Calculated properties

Within r2SCAN meta-GGA, tetragonal ZrS (P4/nmm) (+1.6% biaxial strain in the (110) plane, other dimensions held) is found to have an average nearest-neighbour interatomic distance of 2.624 Å, a shortest bond length from Zr to its first coordination sphere of 2.624 Å and a maximum first-shell Zr–neighbour separation r_max of 2.941 Å. Within r2SCAN+D3(BJ), t-Se (+2.25% shear strain between [0001] and [1-100]) (remark: doubtful: two programs disagree under rev-vdW-DF2) is found to have an average nearest-neighbour interatomic distance of 2.383 Å, a shortest bond length from Se to its first coordination sphere of 2.383 Å and a maximum first-shell Se–neighbour separation r_max of 2.385 Å. Within r2SCAN meta-GGA, orthorhombic AuK₃Rb₂O₂Te (Pmm2) (on the lattice of Rb2K3AgO2Te) is found to have an average nearest-neighbour interatomic distance of 2.597 Å and an avg. NN distance at the Au site (2 neighbors) of 2.006 Å. Within r2SCAN+rVV10, tetragonal WOF₄ (I4) (remark: doubtful) is found to have an average nearest-neighbour interatomic distance of 1.803 Å and an average first-shell bond length around the F site of 1.845 Å. Within HSE06 hybrid DFT, orthorhombic TiNa₂Tl₂Te₄ (C222) (on the lattice of Cs2Na2TiTe4) is found to have an average nearest-neighbour interatomic distance of 2.877 Å and an avg. NN distance at the Tl site (14 neighbors) of 4.228 Å. tetragonal AlGa₂ZnCa (I-4m2) (+3% biaxial strain in the (001) plane, other dimensions held) was studied in r2SCAN meta-GGA, where its average nearest-neighbour interatomic distance equals 2.702 Å, its shortest bond length from Zn to its first coordination sphere equals 2.621 Å and its maximum first-shell Zn–neighbour separation r_max equals 2.621 Å. trigonal B₂NP (P3m1) (+3% biaxial strain in the (11-20) plane, other dimensions held) was studied in r2SCAN meta-GGA, where its average nearest-neighbour interatomic distance equals 1.721 Å, its shortest bond length from P to its first coordination sphere equals 1.866 Å and its maximum first-shell P–neighbour separation r_max equals 2.041 Å. Within r2SCAN+D3(BJ), monoclinic Pb₂ZnMgBr₈ (C2/m) (-4.5% uniaxial strain along [010], other dimensions held) is found to have an average nearest-neighbour interatomic distance of 2.710 Å, a shortest bond length from Mg to its first coordination sphere of 2.669 Å and a maximum first-shell Mg–neighbour separation r_max of 2.709 Å. Within r2SCAN meta-GGA, rhombohedral Ga₃InCd₂O₈ (R-3m) (on the lattice of Zn2InGa3O8) is found to have an average nearest-neighbour interatomic distance of 1.981 Å and an avg. NN distance at the Cd site (4 neighbors) of 2.079 Å. tetragonal ordered Sc₀.₈Ga₀.₂N (I4/m) (on the lattice of Sc4InN5) was studied in HSE06 hybrid DFT, where its average nearest-neighbour interatomic distance equals 2.245 Å and its avg. NN distance at the Ga site (6 neighbors) equals 2.250 Å. Within r2SCAN+D3(BJ), trigonal TaSnTiSe₆ (P3m1) (+2% biaxial strain in the (10-10) plane, other dimensions held) is found to have an average nearest-neighbour interatomic distance of 2.615 Å, a shortest bond length from Ta to its first coordination sphere of 2.619 Å and a maximum first-shell Ta–neighbour separation r_max of 2.632 Å. Within HSE06+D3, Mg2ZnI6 (C2/m) (on the lattice of Mg2CdI6) is found to have an average nearest-neighbour interatomic distance of 2.901 Å and an avg. NN distance at the Zn site (6 neighbors) of 2.881 Å. Within r2SCAN meta-GGA, cubic ordered BaS₀.₇₅Se₀.₂₅ (Pm-3m) (on the lattice of Sr4S3Se) is found to have an average nearest-neighbour interatomic distance of 3.052 Å and an avg. NN distance at the Ba site (6 neighbors) of 3.052 Å. rhombohedral ZnCuPdLa (R3m) (-3.6% biaxial strain in the (11-20) plane, other dimensions held) was studied in r2SCAN meta-GGA, where its average nearest-neighbour interatomic distance equals 2.593 Å, its shortest bond length from Cu to its first coordination sphere equals 2.472 Å and its maximum first-shell Cu–neighbour separation r_max equals 3.078 Å. xenotime-type LuPO₄ (+3% uniaxial strain along [001], other dimensions held) was studied in r2SCAN meta-GGA, where its average nearest-neighbour interatomic distance equals 1.668 Å, its shortest bond length from Lu to its first coordination sphere equals 2.268 Å and its maximum first-shell Lu–neighbour separation r_max equals 2.405 Å. Within HSE06 hybrid DFT, α-PbO2-type GeO₂ (+1.8% shear strain between [001] and [010]) is found to have an average nearest-neighbour interatomic distance of 1.861 Å, a shortest bond length from Ge to its first coordination sphere of 1.855 Å and a maximum first-shell Ge–neighbour separation r_max of 1.947 Å. Within r2SCAN meta-GGA, tetragonal Be₂Cd₂MgTe₅ (I-4m2) (+1.12% shear strain between [001] and [110]) is found to have an average nearest-neighbour interatomic distance of 2.645 Å, a shortest bond length from Mg to its first coordination sphere of 2.756 Å and a maximum first-shell Mg–neighbour separation r_max of 2.762 Å. Within DFT (PBEsol), Zn4S2SeTe (Cm) (on the lattice of Sn4S2SeTe) is found to have an average nearest-neighbour interatomic distance of 2.354 Å and an avg. NN distance at the Zn site (6 neighbors) of 2.952 Å. Within r2SCAN meta-GGA, cubic CoPtSi (F-43m) (on the lattice of PtPdSi) is found to have an average nearest-neighbour interatomic distance of 2.463 Å and an avg. NN distance at the Co site (4 neighbors) of 2.463 Å. Within HSE06 hybrid DFT, monoclinic PbSnBa₂O₆ (C2/m) (+2% uniaxial strain along [100], other dimensions held) is found to have an average nearest-neighbour interatomic distance of 2.218 Å, a shortest bond length from Ba to its first coordination sphere of 2.748 Å and a maximum first-shell Ba–neighbour separation r_max of 3.248 Å. Within r2SCAN meta-GGA, monoclinic BaAs₂ (P2₁/m) (on the lattice of CaAs2) is found to have an average nearest-neighbour interatomic distance of 2.659 Å and an avg. NN distance at the Ba site (10 neighbors) of 3.175 Å. ScAuZn2 (I4/mmm) (on the lattice of ScIrZn2) was studied in r2SCAN meta-GGA, where its average nearest-neighbour interatomic distance equals 2.776 Å and its avg. NN distance at the Au site (12 neighbors) equals 2.776 Å. Within r2SCAN meta-GGA, In2PAs (P3m1) (+2.4% biaxial strain in the (0001) plane, other dimensions held) is found to have an average nearest-neighbour interatomic distance of 2.623 Å, a shortest bond length from P to its first coordination sphere of 2.590 Å and a maximum first-shell P–neighbour separation r_max of 2.631 Å. trigonal RuTa₃N₄ (P-3m1) (on the lattice of Mo3RuN4) was studied in DFT (PBEsol), where its average nearest-neighbour interatomic distance equals 2.145 Å and its avg. NN distance at the Ta site (6 neighbors) equals 2.163 Å. hexagonal MgGeSe₂ (P6₃mc) (on the lattice of MgGeS2) was studied in r2SCAN+rVV10, where its average nearest-neighbour interatomic distance equals 2.502 Å and its average first-shell bond length around the Se site equals 2.525 Å. Within DFT (PBEsol), triclinic AgSiF₆ (P-1) is found to have an average nearest-neighbour interatomic distance of 1.750 Å, an a-axis lattice constant of 4.856 Å, a c-axis lattice parameter of 5.231 Å and an avg. NN distance at the Si site (6 neighbors) of 1.704 Å. rhombohedral Cd₄HgSeTe₄ (R3m) (+1.5% biaxial strain in the (0001) plane, other dimensions held) was studied in r2SCAN meta-GGA, where its average nearest-neighbour interatomic distance equals 2.810 Å, its shortest bond length from Te to its first coordination sphere equals 2.851 Å and its maximum first-shell Te–neighbour separation r_max equals 2.862 Å. Within r2SCAN meta-GGA, tetragonal ZnCdMg₂O₄ (P4mm) (-4.5% biaxial strain in the (001) plane, other dimensions held) is found to have an average nearest-neighbour interatomic distance of 2.038 Å, a shortest bond length from Mg to its first coordination sphere of 1.973 Å and a maximum first-shell Mg–neighbour separation r_max of 2.105 Å. Within r2SCAN meta-GGA, rhombohedral ZnRh₂Ba₂ (R-3m) (-2.4% biaxial strain in the (0001) plane, other dimensions held) is found to have an average nearest-neighbour interatomic distance of 2.651 Å, a shortest bond length from Rh to its first coordination sphere of 2.551 Å and a maximum first-shell Rh–neighbour separation r_max of 2.801 Å. Within DFT (PBEsol), monoclinic HgCs₂Po₂ (C2/m) (+1.5% uniaxial strain along [001], other dimensions held) is found to have an average nearest-neighbour interatomic distance of 3.216 Å, a shortest bond length from Po to its first coordination sphere of 2.714 Å and a maximum first-shell Po–neighbour separation r_max of 2.714 Å. Within r2SCAN meta-GGA, tetragonal SnBe₂SiP₄ (I-4) (+3% biaxial strain in the (001) plane, other dimensions held) is found to have an average nearest-neighbour interatomic distance of 2.277 Å, a shortest bond length from P to its first coordination sphere of 2.223 Å and a maximum first-shell P–neighbour separation r_max of 2.525 Å. Within r2SCAN meta-GGA, rhombohedral GaVO₂ (R-3m) is found to have an average nearest-neighbour interatomic distance of 2.003 Å.